{"formula": "La3Ir8In", "sg": "Cm", "case": "Ru substituting for Ir (site 2 of 4), 1 in 24", "xc": "DFT (PBEsol)", "density of states within about 0.4 eV of the Fermi level [states/eV per atom]": 0.936}
{"formula": "Mg5YPt", "sg": "Cmcm, no. 63", "xc": "mBEEF", "density of states within about 0.4 eV of the Fermi level [states/eV per atom]": 0.464}
{"formula": "NbV2C", "sg": "Cmcm, no. 63", "case": "W_V, 1 in 12", "xc": "DFT-LDA", "density of states within about 0.4 eV of the Fermi level [states/eV per atom]": 0.506}
{"formula": "La2PtNi3As4", "sg": "C222, no. 21", "case": "Co_Ni (5-fold site), 1 in 9", "xc": "r2SCAN+rVV10", "density of states within about 0.4 eV of the Fermi level [states/eV per atom]": 0.478}
{"formula": "Ti2CO", "sg": "I41/amd, no. 141", "case": "P_C, 1 in 8", "xc": "HSE06 hybrid DFT", "density of states within about 0.4 eV of the Fermi level [states/eV per atom]": 0.275}
{"formula": "HfNi4Si2", "sg": "P42/mnm, no. 136", "xc": "optB88-vdW", "density of states within about 0.4 eV of the Fermi level [states/eV per atom]": 0.742}
{"formula": "Ta2Te3", "case": "neutral Va_Ta (11-fold site) in a sheet, 30-atom cell", "xc": "HSE06 hybrid DFT", "density of states within about 0.4 eV of the Fermi level [states/eV per atom]": 0.270}
{"formula": "SrIn6Ga2", "sg": "P4/mmm", "xc": "r2SCAN meta-GGA", "density of states within about 0.4 eV of the Fermi level [states/eV per atom]": 0.404}
{"formula": "L12 TiPt3", "sg": "Pm-3m, no. 221", "case": "Fe_Pt, 1 in 24", "xc": "r2SCAN meta-GGA", "density of states within about 0.4 eV of the Fermi level [states/eV per atom]": 0.545, "spin polarisation near the Fermi level [%]": -35.70, "largest spin moment on one atom [μB]": 2.718}
{"formula": "TiNbCo6", "sg": "P-6m2, no. 187", "case": "W_Nb, 1 in 6", "xc": "DFT (PBEsol)", "density of states within about 0.4 eV of the Fermi level [states/eV per atom]": 1.320}
{"formula": "FeAl5", "sg": "I4/mcm, no. 140", "xc": "TM", "density of states within about 0.4 eV of the Fermi level [states/eV per atom]": 0.607}
{"formula": "ZrIr7", "sg": "Fm-3m", "case": "neutral Ir vacancy (next to 10 Ir and 2 Zr), 32-atom cell", "xc": "r2SCAN+SOC", "density of states within about 0.4 eV of the Fermi level [states/eV per atom]": 0.743}
{"formula": "La8As3Se5", "sg": "R-3m, no. 166", "case": "Te_Se (site 1 of 3), 1 in 10", "xc": "DFT-LDA", "density of states within about 0.4 eV of the Fermi level [states/eV per atom]": 0.429}
{"formula": "LiMgPtSb", "sg": "F-43m, no. 216", "case": "neutral Mg_Li, 32-atom cell", "xc": "r2SCAN meta-GGA", "density of states within about 0.4 eV of the Fermi level [states/eV per atom]": 0.207}
{"formula": "NbW3S7Se", "sg": "Cm, no. 8", "case": "neutral S_i, 24-atom cell", "xc": "DFT-LDA", "remark": "doubtful: the cells may differ in a second way, such as a distortion that only some of them made, so their differences needn't come from the stated change", "density of states within about 0.4 eV of the Fermi level [states/eV per atom]": 0.234}
{"formula": "Ta8B15P", "sg": "P-6m2, no. 187", "xc": "rSCAN", "density of states within about 0.4 eV of the Fermi level [states/eV per atom]": 0.330}